Formula & Space group & System & Functional & Remark & Result \\
\hline
gamma-Y$_2$Si$_2$O$_7$ & No. 14 & -2.25% biaxial strain in the (001) plane & PBEsol & - & harmonic average of the effective mass of holes over crystal directions 2.035 m_e; strain energy E$_s$ 9.586 meV atom⁻¹; ⟨σ$_∥$⟩ (tension positive) -5.246 GPa \\
h-BN & P63/mmc & +1% biaxial strain in the (0001) plane & BLYP & doubtful & harmonic average of the effective mass of holes over crystal directions 0.989 m_e \\
PbZnSeTe & R3m & - & PBE+D3(BJ) & - & harmonic average of the effective mass of holes over crystal directions 0.535 m_e \\
Al1 B5 N6 & No. 189 & -1.5% uniaxial strain along [1-100] & LDA & - & harmonic average of the effective mass of holes over crystal directions 0.987 m_e; strain energy E$_s$ 4.557 meV atom⁻¹; applied uniaxial stress (σ > 0 for tension) -10.54 GPa \\
Mg3GaAlO6 & R3m & - & r2SCAN & doubtful & harmonic average of the effective mass of holes over crystal directions 4.129 m_e \\
K3Ca2Cl7 & I4/mmm & - & mBJ & - & harmonic average of the effective mass of holes over crystal directions 3.711 m_e \\
Hf2 Na1 O6 Sc1 & No. 121 & - & BLYP & - & harmonic average of the effective mass of holes over crystal directions 1.251 m_e \\
Bi1 Ga2 Lu1 O6 & No. 164 & - & PBE & - & harmonic average of the effective mass of holes over crystal directions 1.323 m_e \\
Rb2Te & P63/mmc & at 3 GPa & revPBE+D3(BJ) & - & harmonic average of the effective mass of holes over crystal directions 0.449 m_e \\
O6 Pb2 Sn1 Zr1 & No. 25 & +0.5% biaxial strain in the (001) plane & PBE & - & harmonic average of the effective mass of holes over crystal directions 0.685 m_e; strain energy E$_s$ 0.459 meV atom⁻¹; ⟨σ$_∥$⟩ (tension positive) 1.104 GPa \\
ordered Ge$_{0.25}$Si$_{0.75}$O$_2$ & No. 10 & -2.4% uniaxial strain along [100] & PBEsol & - & harmonic average of the effective mass of holes over crystal directions 1.270 m_e; strain energy E$_s$ 4.467 meV atom⁻¹; applied uniaxial stress (σ > 0 for tension) -6.846 GPa \\
GeC2O6 & C222 & - & PBE & doubtful & harmonic average of the effective mass of holes over crystal directions 2.386 m_e \\